4H-CSi, Be at the C position (Be_C), 4H polytype, charge +1, spin 3/2, on the quasi-cubic site of C, about C3v symmetry, nucleus: C with 4 Si at 1.87 to 1.89 Å, 3.12 Å from the atom with the most spin, mean of 6 alike / DD-PBE0 on HSE06 geometries (remark: this charge is never the stable one) / isotropic ¹³C hyperfine coupling a: 5.21 MHz / axial ¹³C hyperfine coupling b (A∥ = a + 2b): 2.41 MHz / net spin on the atom (in its Voronoi cell): 0.068 electrons
hydroxylated α-Al2O3(0001), with 15.3 bridging OH per nm², band of the C-C stretch of CH bonded to two C and Ru (mixed with the bend of CH bonded to two C and Ru; scissor of CH2 bonded to two C; one mode per cell) at the reacting site after the step Ru(chd)(CO)3 → Ru(chd)(CO)2* + CO (chd = 1,3-cyclohexadiene), 1.4 nm² cell / PBEsol (remark: the product may have lower forms) / mean length of the stretching bonds: 1.420 Å
gaseous HfI(NMe2)2, name: bis(dimethylamido)iodohafnium / G0W0@ωB97X-D3(BJ)//ωB97X-D3(BJ) (remark: not checked against measurements) / binding energy of occupied level 7 (counted from the highest, with levels of like energy grouped): 11.7 eV / binding energy of occupied level 8 (counted from the highest, with levels of like energy grouped): 13.2 eV / binding energy of occupied level 9 (counted from the highest, with levels of like energy grouped): 13.5 eV / binding energy of occupied level 10 (counted from the highest, with levels of like energy grouped): 14.1 eV / binding energy of occupied level 11 (counted from the highest, with levels of like energy grouped): 15.3 eV / binding energy of occupied level 12 (counted from the highest, with levels of like energy grouped): 15.6 eV
Nb3Al (Pm-3n), free-standing 0.92 nm diameter [110] nanowire, 28 atoms per repeat, as Al7Nb21, 300 K, current along the wire / PBEsol + non-self-consistent spin-orbit coupling on rescaled r²SCAN geometries (remark: not checked against measurements; functionals differ widely on its moments; run without spin, though it may be magnetic) / ballistic conductance: 1.33 G₀ / ballistic conductance per cross-sectional area: 0.156 ×10¹⁵ S/m² / ratio to the bulk's ballistic conductance per area: 0.167 / ratio to the bulk's conductivity (at the same constant relaxation time): 0.0487
anatase TiO2 supercell of 16 formula units with 3 P and 1 Li substituting for Ti, stress-free P1 structure, lowest-energy arrangement identified / LDA (remark: not checked against measurements) / calculated band gap: 2.56 eV
monoclinic HfO2(001) sandwiched between Ti3AlC(001) electrodes, Ti atom (bonded to 2 C at 2.12 to 2.17 Å, 1 O at 2.13 Å and 2 Al at 2.78 to 2.92 Å; bonded to the added C; in the electrode's outer plane) at interstitial C (0.5 Å outside the electrode's outer plane) in a stack / PBEsol ΔSCF on r²SCAN geometries (remark: atoms' shifts narrowly missed their lab check; one small model of the interface; the stack's own moments are left out) / core-level Ti 2p3/2 binding energy (from the Fermi level, calibrated to one measured line): 454.80 eV / core-level Ti 2p binding-energy shift (relative to the mean line inside the electrode without the defect): 0.21 eV / initial-state part of the Ti 2p shift (relative to the mean line inside the electrode without the defect): 0.25 eV / final-state (screening) part of the Ti 2p shift (relative to the mean line inside the electrode without the defect): -0.04 eV
carbon substituting for oxygen together with added hydrogen near the amorphous Al2O3/amorphous In3GaZn2O8 interface, depth in a-In3GaZn2O8 = 5.3 Å, relative to interface 1 / HISS (remark: one site in one model; includes a wider rearrangement of the stack; an unsure charge correction; the passivant doesn't stay bonded at the defect; its depth differs with its charge; not checked against measurements) / binding energy (positive if bound) relative to a free H atom (Fermi level at the VBM of amorphous In3GaZn2O8): 5.94 eV / binding energy (positive if bound) relative to a free H atom (Fermi level at mid-gap of amorphous In3GaZn2O8): 4.35 eV / binding energy (positive if bound) relative to a free H atom (Fermi level at the CBM of amorphous In3GaZn2O8): 3.39 eV
Be-doped rock-salt MgO (8 Be replacing Mg in 16 formula units), lowest-energy configuration located, stress-free, space-group symmetry I41/a, a_pc ≤ b_pc ≤ c_pc, clamped single domain at 0 K / LDA (remark: not checked against measurements; the rock-salt cell is probably only metastable; the rock-salt cell is far from its ideal form; r2SCAN+rVV10 misses the rise in permittivity seen in real (Be,Mg)O films) / permittivity between fields of ±1 MV/cm (along c): 8.41 / polarization induced by 1 MV/cm (along c): 0.66 μC/cm² / energy density stored at 1 MV/cm (along c): 0.33 J/cm³